The Ti–Si complex (Ti_Ga–Si_Ga) in β-Ga2O3 (C2/m, no. 12) (charge +1, spin 1/2, on the Ga site with 4 O at a mean 1.84 Å and the Ga site with 6 O at a mean 2.00 Å, about Cs symmetry, nucleus: Ga with 4 O at 1.83 to 1.87 Å, 3.46 Å from the atom with the most spin, mean of 2 alike) was studied in DD-PBE0 on HSE06 geometries, where its quadrupole coupling eQVzz/h of ⁶⁹Ga equals 14.2 MHz and its net spin on the atom (in its Voronoi cell) equals 0.000 electrons.
Within PBEsol on HSE06 geometries, Cd on Ga's site next to S on N's site in wurtzite GaN (P63mc) (charge +1, spin 1/2, about C1 symmetry, nucleus: Ga with 4 N at 1.93 to 1.95 Å, 1.95 Å from the atom with the most spin, the lower in isotropic coupling's size of 2 such) is found to have a quadrupole coupling eQVzz/h of ⁶⁹Ga of 8.35 MHz and a net spin on the atom (in its Voronoi cell) of 0.000 electrons.